Simulation summary

At the PET-MAD-S 1.6 (machine-learned potential) level, LiSnAs in P63mc shows an average volume per atom of 22.6 Å3/atom.

According to r²SCAN-L, Mo2Si in I4/mcm has an average volume per atom of 14.5 Å3/atom.

According to LDA, Y3Au2CuAl3 in P-62m has an average DOS within approximately ±0.2 eV of the Fermi level of 0.469 states/eV per atom.

According to PBEsol+D3(BJ), Cu2Se (cuprous selenide) in C2/m (lattice fixed to that of Cu2Te) has an average DOS within approximately ±0.2 eV of the Fermi level of 0.125 states/eV per atom.

According to PBEsol+DMFT, Ni3Ta in Pm-3m has a maximum dynamically screened moment of a d shell in the paramagnetic state of 0.109 μB, a largest unscreened (instantaneous) d-shell local moment of 1.050 μB and a quasiparticle mass renormalisation of 1.181.

According to HSE03+SOC, AlGa2Ta in I-4m2 has a calculated band gap E_g of 0.00 eV.

At the PBEsol level, PbSn2SiO8 in C2/m shows a polycrystalline transverse sound velocity of 3.534 km s⁻¹ and an elastic Debye temperature θ_D of 522.3 K.

At the PET-OMAD-S (machine-learned potential) level, Lu2CaO4 in Cmcm shows a bulk modulus B_0 of 118 GPa.

According to r²SCAN, ZnFe2MnN in P4/mmm (+2% biaxial strain in (110), no Poisson relaxation) has a magnetic moment of 1.65 μB/atom.

According to MACE-MPA-0 (machine-learned potential), TaMg3N3 in Cmcm has an average volume per atom of 13.1 Å3/atom.

At the mBEEF level, RuPtAl2 in Pmmm shows a heat of formation of -1.11 eV atom⁻¹.

According to r²SCAN, Cu2SiS3 in Cmc21 (remark: without LO-TO splitting) has an ω_max(Γ) of 553 cm^-1.